When interstitial F at the (211) twin boundary in C11b WSi2 (one solute atom per 0.85 nm²) is calculated with DFT-PBEsol (remark: not checked against measurements), the segregation energy from an interstitial site in bulk WSi2 (negative if bound) (most stable site) is -3.08 eV.